Simulation summary

Mg5Zr4, (101) thin film, approximately 8 Å in thickness, {103}-oriented in the parent tetragonal frame, indium in place of the outermost magnesium by rev-vdW-DF2 → work function Φ 4.17 eV